First-principles data

Task: estimate the r2SCAN on r2SCAN+rVV10 geometries result for an S atom (in CH3O3S; bonded to 3 O and C) of the adsorbed product of the step OH* + MeSO3H → O3SMe* + H2O on a-SiO₂ functionalized with OH at 4.1 groups/nm² (surface coverage 0.69 nm⁻²) (remark: one small patch, and a learned potential made the glass; the surface is metastable, as it has a lower form; the product may have lower forms).
Answer: initial-state Bader charge of S (no core hole) 3.17 e, Q_Bader of S (final state, incl. core-hole charge) 2.36 e and adsorbate Bader electron gain in the core-hole state (overstates charge transfer) 0.11

Q: What does DFT-r2SCAN give for S on Ru's site at the coherent twin boundary on (10-11) in Ru (P63/mmc)?
A: The Bader charge of S on the tighter site in the fault plane is -0.61 e, the distance from S to its nearest atom, on the tighter site in the fault plane is 2.384 Å, the Bader charge of S far from the fault is -0.56 e, the shortest interatomic distance to S at a site far from the fault is 2.334 Å and the defect relaxation volume away from the fault, in the bulk-like region is 1.5 Å³.